First-principles data

Task: estimate the HSE06 result for Cu2BiAlOSe3 (P1).
Answer: m_e* 0.47 m_0

Q: What does rVV10 give for HfZrTiTeO5 (P1)?
A: The m_e* is 2.53 m_0.

Q: What does r2SCAN give for Al3PAs2 (P63mc)?
A: The m_e* is 0.35 m_0.

Q: What does r2SCAN+D3(BJ) give for Li4CuPBrCl (Imm2)?
A: The m_e* is 0.53 m_0.